Computed values

## monoclinic Mg2RhAu6 in No. 12
DFT (r2SCAN) results
nearest neighbours (Mg–Rh): 2.75 Å
nearest neighbours (Mg–Au): 2.76 Å
nearest neighbours (Au–Au): 2.78 Å

## monoclinic Y6Ge2SiTe3 in No. 12
r2SCAN+rVV10 results
nearest neighbours (Y–Si): 2.88 Å
nearest neighbours (Y–Ge): 2.89 Å
nearest neighbours (Y–Te): 3.15 Å

## monoclinic Sc3ZrSn in No. 11
DFT (r2SCAN) results
nearest neighbours (Sc–Sc): 3.04 Å
nearest neighbours (Sc–Zr): 3.06 Å
nearest neighbours (Sc–Sn): 3.09 Å

## tetragonal V4GaSn in No. 123
DFT (r2SCAN) results
nearest neighbours (V–V): 2.62 Å
nearest neighbours (V–Ga): 2.69 Å
nearest neighbours (V–Sn): 2.82 Å

## trigonal CaMgCu2Si2 in No. 164
DFT (r2SCAN) results
nearest neighbours (Cu–Si): 2.39 Å
nearest neighbours (Mg–Cu): 2.70 Å
nearest neighbours (Ca–Si): 3.10 Å

## monoclinic SrTi2F10 in No. 15
DFT (r2SCAN) results
nearest neighbours (Ti–F): 1.82 Å
nearest neighbours (Sr–F): 2.52 Å

## monoclinic C7H11CuI2N2 in No. 12
r2SCAN+rVV10 results
nearest neighbours (N–H): 1.02 Å
nearest neighbours (H–C): 1.08 Å
nearest neighbours (N–C): 1.34 Å
nearest neighbours (C–C): 1.37 Å
nearest neighbours (Cu–I): 2.61 Å
nearest neighbours (H–I): 2.64 Å

## orthorhombic LiCuP3O9 in No. 19
r2SCAN+U results
nearest neighbours (P–O): 1.48 Å
nearest neighbours (Cu–O): 1.96 Å
nearest neighbours (Li–O): 2.07 Å

## monoclinic Rb2SiTeSe2 in No. 12
r2SCAN+rVV10 results
nearest neighbours (Si–Se): 2.22 Å
nearest neighbours (Si–Te): 2.46 Å
nearest neighbours (Rb–Se): 3.37 Å

## hexagonal mercury sulfide in No. 176
r2SCAN+rVV10 results
nearest neighbours (Hg–S): 2.43 Å

## tetragonal Sr2Zn3Ga4Ge in No. 115
DFT (r2SCAN) results
nearest neighbours (Zn–Ga): 2.52 Å
nearest neighbours (Ga–Ge): 2.62 Å
nearest neighbours (Sr–Ga): 3.30 Å

## Rb2SnSb in Pbcm
r2SCAN+rVV10 results
nearest neighbours (Sn–Sb): 2.95 Å
nearest neighbours (Rb–Sb): 3.64 Å

## C5H10N2O8Zn in P-1
r2SCAN+rVV10 results
nearest neighbours (Zn–O): 2.03 Å

## Y2Au4InAl3 in P-4m2
DFT (r2SCAN) results
nearest neighbours (Au–Al): 2.44 Å
nearest neighbours (Au–In): 2.70 Å
nearest neighbours (Y–Au): 3.29 Å

## CoVS2 in Pnma
DFT (r2SCAN) results
nearest neighbours (Co–S): 2.16 Å
nearest neighbours (V–S): 2.33 Å

## Sc2WMoC3 in Cm
DFT (r2SCAN) results
nearest neighbours (Mo–C): 2.04 Å
nearest neighbours (W–C): 2.04 Å
nearest neighbours (Sc–C): 2.29 Å

## tetragonal Ba2Ag3AuIn4 in No. 115
DFT (r2SCAN) results
nearest neighbours (Ag–In): 2.78 Å
nearest neighbours (Au–In): 2.78 Å
nearest neighbours (Ba–Ag): 3.69 Å

## orthorhombic La2Co3Si5 in No. 72
DFT (r2SCAN) results
nearest neighbours (Co–Si): 2.31 Å
nearest neighbours (La–Si): 2.95 Å

## triclinic TlNpH2Br8 in No. 2
r2SCAN+rVV10 results
nearest neighbours (H–Br): 1.45 Å
nearest neighbours (Np–Br): 2.68 Å
nearest neighbours (Tl–Br): 3.22 Å

## HfMn6Ga2Sn4 in P6/mmm
DFT (r2SCAN) results
nearest neighbours (Mn–Ga): 2.57 Å
nearest neighbours (Mn–Sn): 2.87 Å
nearest neighbours (Hf–Sn): 2.92 Å

## Pu2O2Se in P-3m1
DFT (r2SCAN) results
nearest neighbours (Pu–O): 2.34 Å
nearest neighbours (Pu–Se): 3.05 Å

## monoclinic BaZnMnF7 in No. 14
r2SCAN+U results
nearest neighbours (Mn–F): 1.82 Å
nearest neighbours (Zn–F): 1.91 Å
nearest neighbours (Ba–F): 2.61 Å

## cubic Li4MnH6 in No. 229
DFT (r2SCAN) results
nearest neighbours (Mn–H): 1.65 Å
nearest neighbours (Li–H): 2.08 Å

## orthorhombic Sr4Au3Zn in No. 25
DFT (r2SCAN) results
nearest neighbours (Au–Zn): 2.73 Å
nearest neighbours (Au–Au): 2.95 Å
nearest neighbours (Sr–Au): 3.25 Å

## monoclinic LaCoGa in No. 12
DFT (r2SCAN) results
nearest neighbours (Co–Ga): 2.44 Å
nearest neighbours (La–Co): 2.46 Å

## orthorhombic Na3MoO4F in No. 62
DFT (r2SCAN) results
nearest neighbours (Mo–O): 1.76 Å
nearest neighbours (Na–F): 2.22 Å

## tetragonal Cs2AuBr7 in No. 139
r2SCAN+rVV10 results
nearest neighbours (Au–Br): 2.46 Å
nearest neighbours (Br–Br): 2.55 Å
nearest neighbours (Cs–Br): 4.00 Å

## tetragonal Ba2Zn5In3 in No. 115
DFT (r2SCAN) results
nearest neighbours (Zn–Zn): 2.61 Å
nearest neighbours (Zn–In): 2.75 Å
nearest neighbours (In–In): 2.90 Å
nearest neighbours (Ba–Zn): 3.51 Å

## tetragonal Ca2Pd3PtGe4 in No. 115
DFT (r2SCAN) results
nearest neighbours (Pd–Ge): 2.47 Å
nearest neighbours (Pt–Ge): 2.51 Å
nearest neighbours (Ca–Pd): 3.24 Å

## orthorhombic La4NiRh3 in No. 25
DFT (r2SCAN) results
nearest neighbours (Ni–Rh): 2.70 Å
nearest neighbours (La–Rh): 2.91 Å
nearest neighbours (La–Ni): 2.96 Å

## tetragonal Rb2ZnSiTe4 in No. 121
r2SCAN+rVV10 results
nearest neighbours (Si–Te): 2.54 Å
nearest neighbours (Zn–Te): 2.69 Å
nearest neighbours (Rb–Rb): 3.48 Å

## orthorhombic Y3Sc4Ir4 in No. 71
DFT (r2SCAN) results
nearest neighbours (Sc–Ir): 2.63 Å
nearest neighbours (Y–Ir): 3.01 Å